PBE0-D3(BJ) run on gaseous [ZnHBr]2 finished: permanent electric dipole moment = 0.01 D, HOMO level = -8.18 eV, theoretical frontier orbital energy gap = 7.35 eV, zero-point vibrational energy = 38.3 kJ/mol, standard molar entropy at 298 K = 380 J/(mol K), harmonic IR peak position of the most intense band = 1956 cm-1
scalar-relativistic r2SCAN run on isolated neutral Ar–Co diatomic system, most stable electronic state found, plus sign indicates excess positive charge on the Co side finished: dipole moment with the atoms 0.2 Å apart = 1.23 D, dipole moment with the atoms 0.25 Å apart = 0.95 D, dipole moment with the atoms 0.3 Å apart = -4.46 D, dipole moment with the atoms 0.35 Å apart = -3.33 D, dipole moment with the atoms 0.4 Å apart = -3.22 D, dipole moment with the atoms 0.45 Å apart = -3.10 D
ωB97M-V without VV10//ωB97X-D3(BJ) run on gaseous BCl(NH3), name: amminechloroboron finished: net dipole moment = 5.78 D
ωB97X-D3(BJ) run on gaseous Co(C2H5)(CO)3 finished: net dipole moment = 2.38 D
PBE0-D3(BJ) run on gaseous BiCl2 finished: permanent electric dipole moment = 3.56 D, HOMO level = -6.25 eV, theoretical frontier orbital energy gap = 2.89 eV, zero-point vibrational energy = 4.7 kJ/mol, standard molar entropy at 298 K = 319 J/(mol K), harmonic IR peak position of the most intense band = 327 cm-1
PBE0-D3(BJ) run on gaseous Ta(NEt)Cl3 finished: permanent electric dipole moment = 2.01 D, HOMO level = -7.92 eV, theoretical frontier orbital energy gap = 5.84 eV, zero-point vibrational energy = 196.4 kJ/mol, standard molar entropy at 298 K = 445 J/(mol K), harmonic IR peak position of the most intense band = 403 cm-1
scalar-relativistic r2SCAN run on an isolated pair of neutral He and Zn atoms, lowest electronic state found, positive if the Zn end is positive finished: dipole moment with the atoms 1.2 Å apart = -3.85 D, dipole moment with the atoms 1.3 Å apart = -3.56 D, dipole moment with the atoms 1.4 Å apart = -3.23 D, dipole moment with the atoms 1.5 Å apart = -2.89 D, dipole moment with the atoms 1.6 Å apart = -2.55 D, dipole moment with the atoms 1.8 Å apart = -1.92 D
scalar-relativistic r2SCAN run on isolated neutral Zn–Cd diatomic system, most stable electronic state found, plus sign indicates excess positive charge on the Cd side (remark: the basis may hold a barely bound electron too tightly) finished: dipole moment with the atoms 0.3 Å apart = 0.31 D
rev-vdW-DF2 run on gaseous LaC12H42N3Si6, the monomer of La2(C4H14NSi2)6 (C4H14NSi2 has SMILES C[SiH](C)[N-][SiH](C)C), from the crystal with space group P-1, 2 formula units per primitive cell finished: permanent electric dipole moment (μ) = 0.02 D, lowest harmonic frequency ω_min = 16 cm-1
ωB97M-V without VV10//ωB97X-D3(BJ) run on gaseous Ru(CNMe), name: (methyl isocyanide)ruthenium finished: net dipole moment = 0.77 D
ωB97X-D3(BJ) run on gaseous Si(OH)3(OCH3) finished: net dipole moment = 0.38 D
PBE0-D3(BJ) run on gaseous AlF3(AsH3) finished: permanent electric dipole moment = 5.33 D, HOMO level = -9.74 eV, theoretical frontier orbital energy gap = 8.63 eV, zero-point vibrational energy = 84.8 kJ/mol, standard molar entropy at 298 K = 370 J/(mol K), harmonic IR peak position of the most intense band = 894 cm-1
PBE0-D3(BJ) run on gaseous GaMe2Cl finished: permanent electric dipole moment = 2.95 D, HOMO level = -7.84 eV, theoretical frontier orbital energy gap = 6.94 eV, zero-point vibrational energy = 191.0 kJ/mol, standard molar entropy at 298 K = 356 J/(mol K), harmonic IR peak position of the most intense band = 786 cm-1
ωB97X-D3(BJ) run on gaseous Rh(C2H5)(CO)2 finished: net dipole moment = 2.65 D
rev-vdW-DF2 run on gaseous W(C10H16Si)(CO)3 (C10H16Si has SMILES Cc1ccc([Si](C)(C)C)cc1), from the crystal with space group P21/c, 4 formula units per primitive cell, hypothetical packing copied from the Cr analogue finished: permanent electric dipole moment (μ) = 6.65 D, average W–C bond length = 2.227 Å
rev-vdW-DF2 run on gaseous Ru(C5Me5)(C5H7N2) (C5H7N2 has SMILES Cc1cc(C)[n-]n1), from the crystal with space group P212121, 4 formula units per primitive cell finished: permanent electric dipole moment (μ) = 3.80 D, lowest harmonic frequency ω_min = 10 cm-1, average Ru–N bond length = 2.170 Å, average Ru–C bond length = 2.180 Å